First-principles data

Within r²SCAN+rVV10 with HSE06 band edges, interstitial B in 2H-WSe2 [P63/mmc] (in the growth that favours it most, with chemical potentials relative to the elements of -0.1 eV for B) (remark: a lower state may be missing; not checked against measurements) is found to have an E$_f$(q = +3, E$_F$ = E$_{VBM}$) of 3.33 eV, an E$_f$(q = +2, E$_F$ = E$_{VBM}$) of 3.31 eV, an E$_f$(q = +1, E$_F$ = E$_{VBM}$) of 2.55 eV, an E$_f$(q = 0, E$_F$ = E$_{VBM}$) of 3.14 eV, an E$_f$(q = -1, E$_F$ = E$_{VBM}$) of 3.96 eV and a defect formation energy with E$_F$ halfway between the VBM and CBM of 3.14 eV.

Within PBE0-D3(BJ)//ωB97X-D3(BJ), the gas-phase dissociative ionization e⁻ + CH2=CHCN → CHCHCN⁺ (rearranged) + H + 2 e⁻ (parent molecule: acrylonitrile) is found to have a thermochemical threshold E$_{th}$(0 K) of 13.64 eV.

Within DFT-r2SCAN, Mo_i in amorphous TiB$_2$ (initial guess: largest voids, structure relaxed, mean across sites) (remark: a learned potential made the glass) is found to have a Mo Bader charge in the transition state for the lowest-barrier migration hop of 0.54 e, a Bader atomic volume of Mo at the saddle point of the lowest-barrier jump of 15.4 Å3, an on-site magnetic moment of molybdenum at the saddle point of the lowest-activation-energy hop of 0.0 μ_B and a first-neighbor distance of Mo at the saddle of the hop with the lowest activation energy of 2.13 Å.

the dissociation of adsorbed HCl into adsorbed Cl and H on Co(0001) was studied in r²SCAN+rVV10//rev-vdW-DF2 (remark: not checked against measurements), where its energy change of the surface reaction, each species adsorbed on its own equals -2.10 eV.

SiCl$_3$CH$_3$* → CH$_3$* + SiCl$_3$* on Si-terminated TaSi$_2$(10-12) was studied in optB88-vdW//rev-vdW-DF2 (remark: not checked against measurements), where its energy change of the surface reaction, each species adsorbed on its own equals -0.35 eV.

An ordered monolayer of the aminosilane C8H21NSi (O-H* + R-SiMe2(NMe2) → O-SiMe2R* + HNMe2, R = butyl) on silanol-terminated alpha-quartz SiO$_2$(0001) (9.7 OH nm⁻², all geminal) (molecules packed at 2.44 per nm², 2 to a cell) was studied in optB88-vdW on rev-vdW-DF2 geometries (remark: not checked against measurements), where its reaction energy per molecule relative to the uncoated surface and gas-phase molecules (negative = favorable) equals -1.06 eV.

The reaction CH3* + H* → CH4(g) (recombinative desorption) at two top atoms that surface each other across a trough (Si-CH3 and Ge-H) on Si(110) (rest of the surface covered with H) (simulation box cross-sectional area: 1.25 nm2) was studied in rev-vdW-DF2//r²SCAN+rVV10 (remark: r2SCAN+rVV10 missed its lab check on barriers), where its activation barrier (from the start of the path) equals 2.37 eV and its reverse barrier from the adsorbed products equals 0.77 eV.

Within transition-state theory on rev-vdW-DF2//r²SCAN+rVV10, the reaction Ru(dmbd)(CO)2* + H2 → Ru(dmbd)(CO)(H2)* + CO on amorphous HfO2 with 6.7 OH per nm², carrying the product of Ru(dmbd)(CO)3 → Ru(dmbd)(CO)2* + CO (1.19 nm² cell, gas at 10 Pa) (remark: not checked against measurements; a higher saddle may lie on the way; one patch of a glass that a learned potential made; the ligand could probably leave far faster unaided; the precursor's own reaction is doubtful; the saddle covers only part of the step; with estimated vibrations) is found to have a log10 of the net rate per site in s⁻¹ at 150 °C, ignoring competing reactions of -11.8, a log10 of the net rate per site in s⁻¹ at 250 °C, ignoring competing reactions of -8.5, a log10 of the net rate per site in s⁻¹ at 350 °C, ignoring competing reactions of -6.2 and a log10 of the net rate per site in s⁻¹ at 450 °C, ignoring competing reactions of -4.6.

The reaction Hf(tfac)2* + Htfac(g) → Hf(tfac)3* + H* (on O) (tfac = trifluoroacetylacetonate) at a top Hf atom (originally bonded to 6 O) on clean (-111) facet of m-HfO$_2$ (periodic surface cell, 1.31 nm² in area) was studied in r²SCAN+rVV10 (remark: not checked against measurements; a state may be metastable; crowded by its periodic images; the last uptake includes an O atom's return to its site), where its reaction energy of the ligand's uptake equals -0.30 eV.

An O atom (bonded to 1 Ga and 2 Zn; 3.12 Å from the defect) at an O vacancy holding one H (charge +1; as H on metal; the missing O was bonded to 1 In and 2 Ga; nearest metals Ga at 1.5 Å, Ga at 2.0 Å, In at 2.5 Å, In at 3.2 Å and Ga at 3.6 Å) in amorphous InGaZnO4 (cooled at 3 K/ps) was studied in HSE06 on r²SCAN geometries (remark: such values missed their lab check; a learned potential made the glass; includes a lasting rearrangement of the glass), where its ¹⁷O quadrupole coupling C_Q (eQV_zz/h) equals 4.82 MHz.

Within PBEsol ΔSCF on HSE06 geometries, an Al atom (bonded to 4 O at 1.76 to 1.77 Å; 5.2 Å into the amorphous Al2O3 from the interface) in a stack of amorphous InGaZn$_4$O$_7$ with an amorphous Al$_2$O$_3$ overlayer (remark: atoms' shifts narrowly missed their lab check; one small model of the interface; the frozen core made Al's shifts 12% off in test molecules) is found to have an Al 2p binding energy shift relative to the average inside the amorphous Al$_2$O$_3$ of 0.23 eV, an Al 2p BE shift due to initial-state effects, relative to the average BE inside the a-Al$_2$O$_3$ layer of 0.19 eV and an Al 2p final-state shift vs. the mean BE inside the a-Al$_2$O$_3$ layer of 0.04 eV.

Tetrakis(dimethylamido)zirconium adsorbed on bare Ru(0001) (1.01 nm² cell) was studied in optB88-vdW//r²SCAN+rVV10 (remark: not checked against measurements; crowded by its periodic images), where its energy of molecular adsorption, with negative values meaning bound equals -3.33 eV.

OH⁻ attack on a Si(OSiH$_3$)(OH)F-OSiH$_3$ cluster representing SiO$_2$ with Si–O bond rupture in aqueous medium (extra explicit waters: 3, etchant: 1 M, mechanism: associative, path: alternative to the lowest found) was studied in PBE0-D3(BJ)/SMD//B3LYP-D4 (remark: this method missed its lab check), where its effective activation Gibbs energy at 25 °C (maximum rise above the lowest preceding minimum, reactants included) equals 66.5 kJ mol⁻¹.

Within DFT-r2SCAN, Si substituting for Ti at the coincidence interface of C54 TiSi2(001) with Ti-terminated TiN(111) (1 antisite/1.38 nm², supercell matching 7:19 surface cells, rotation θ = 4.2°, ε(TiN) = -3.1%, -3.6%, with a < b < c) (remark: this method missed its lab check; an idealized interface, with no sites tried inside the TiN; the host has moments that may be an artifact; the interface was relaxed in a higher electronic state; the conductor would break within itself first) is found to have a Rice–Wang cohesion change ΔW$_{sep}$ per antisite atom on the TiN fracture surface (negative means embrittling, positive means strengthening) of -0.30 eV and a change in the work of separation per unit area for an antisite atom on the TiN fracture surface of -0.03 J/m².

I41/amd TiO$_2$ (anatase) as a freestanding (112) slab 4 cation layers thick (clean surface) was studied in HSE06 on r²SCAN+rVV10 geometries (remark: not checked against measurements; the k-mesh can miss a band edge), where its ionisation potential averaged over the two faces equals 8.98 eV, its electron affinity E$_{vac}$ − E$_C$ (avg. of both sides) equals 4.90 eV and its theoretical bandgap energy (counting any surface states) equals 4.1 eV.

the gas-phase ion-pair formation e⁻ + MoOCl(NEt2) → MoO(NEt2)⁺ (rearranged) + Cl⁻ + e⁻ was studied in ωB97M-V//ωB97X-D3(BJ) (remark: not checked against measurements; a ground state's spin is unsure), where its thermochemical threshold E$_{th}$(0 K) equals 7.54 eV.

Within transition-state theory on PBEsol with r²SCAN+rVV10's prefactor, an individual Mo atom on the (110) surface of Ag (remark: the same calculation in r2SCAN+rVV10 missed its lab check on barriers; the adatom is metastable, as it's lower once it enters or rearranges the surface; the prefactor is assumed, and may be tenfold off) is found to have a hopping rate per path in the easiest direction at 25 °C of 2e+09 s⁻¹, a hopping rate per path in the easiest direction at 100 °C of 8.7e+09 s⁻¹, a hopping rate per path in the easiest direction at 250 °C of 4.7e+10 s⁻¹ and a hopping rate per path in the easiest direction at 400 °C of 1.2e+11 s⁻¹.

An ordered monolayer of the thiol C6H6S (R-SH → RS* + ½ H2, R = phenyl) on unmodified copper (111) (molecules packed at 5.21 per nm², 2 to a cell) was studied in optB88-vdW on rev-vdW-DF2 geometries (remark: not checked against measurements; without the metal adatoms that real thiolates bind), where its reaction energy per molecule relative to the uncoated surface and gas-phase molecules (negative = favorable) equals -1.20 eV.

A Ga atom (with a share of the trapped electrons; neighbours O at 1.87, 1.88 and 1.95 Å; nearest metal Zn at 2.72 Å; 1.56 Å from the defect) at an O vacancy (charge 0; the missing O was bonded to 1 Ga and 2 Zn; nearest metals Ga at 1.6 Å, Zn at 1.7 Å, Zn at 1.8 Å, In at 3.0 Å and Ga at 3.4 Å) in non-crystalline In–Ga–Zn oxide with [In]:[Ga]:[Zn] = 5:1:3 was studied in DFT-r2SCAN (remark: such values missed their lab check; a learned potential made the glass), where its ⁷¹Ga quadrupole coupling C_Q (eQV_zz/h) equals 14.0 MHz and its η (EFG) equals 0.10.

the aqueous conversion of [Ce(C2H6O7P2)(H2O)7]²⁺ (tricapped trigonal prismatic, singlet, ligand bound by 2 phosphoryl O, protonated at alcohol O and phosphoryl O ×2) to [Ce(C2H7O7P2)(OH)(H2O)6]²⁺ (tricapped trigonal prismatic, singlet, ligand bound by 2 phosphoryl O, protonated at alcohol O and phosphoryl O ×3) (balanced by liquid water; ligand, in any protonation state: 1-hydroxyethane-1,1-diphosphonate) was studied in r²SCAN-D4/SMD//B3LYP-D4 with no outer waters (remark: not checked against measurements), where its standard Gibbs energy change at 25 °C equals 16.4 kJ mol⁻¹.

A substitutional H impurity at the O site in ordered inverse spinel O$_4$SnZn$_2$ [P4$_1$22] (lattice site 8d, neighbors Zn ×3 and Sn ×1 at avg. 2.04 Å, best-case growth for incorporation, element-referenced chemical potentials H: -0.71 eV, O: -2.81 eV) was studied in r²SCAN with HSE06 band edges + a hydrogenic model with r²SCAN's band mass (remark: not checked against measurements), where its E$_f$(q = 0, E$_F$ = E$_{VBM}$) equals 2.14 eV.

Within r²SCAN+rVV10, isolated Co atom on defective free-standing ML 1H-MoSe$_2$ (one V_Se, upper Se sublayer) (initial adsorption site, atom arriving from below) is found to have a net Bader charge of Co of 0.54 e, a Hirshfeld magnetic moment of Co of 1.80 μ_B, a total magnetic moment of 1 μ_B, a d$_{min}$(Co–Se) of 2.29 Å and a d$_{min}$(Co–Mo) of 2.67 Å.

Within rev-vdW-DF2//r²SCAN+rVV10, the reaction Zr* + 4 F* + HCOOH(g) → Zr vacancy + ZrF3(HCOO)(g) + HF(g) at a top Zr atom (originally bonded to 6 F) on ZrF$_4$(100) in the β phase (periodic surface cell, 1.54 nm² in area) (remark: r2SCAN+rVV10 missed its lab check on which materials etch) is found to have an overall energy of reaction per atom etched of 2.85 eV.

the gas-phase reaction HfCl4(NHMe2) → HfCl4 + HNMe2 was studied in ωB97M(2)//PBE0-D3(BJ) (remark: not checked against measurements), where its bond dissociation enthalpy, ΔH_298 equals 113.1 kJ mol⁻¹.